DFT results

Task: estimate the hybrid DFT (HSE06) result for the (100) surface of Y5CS5 (space group C2/m) (11.5 Å film).
Answer: work function Φ 3.14 eV

Q: What does HSE12s give for LaRh6Sn4 (space group #187)?
A: The near-Fermi-level density of states (DOS, window half-width ≈ 0.4 eV) is 0.324 states/eV per atom.

Q: What does hybrid DFT (HSE06) give for the (11-20) Nb3WCN3 surface (space group #156) (slab thickness = 7.3 Å)?
A: The computed E_gap is 0.00 eV.

Q: What does BEEF-vdW give for the (10-10) surface of AcOH (space group R-3m) (3.6 Å film)?
A: The computed minimum direct energy gap is 2.956 eV.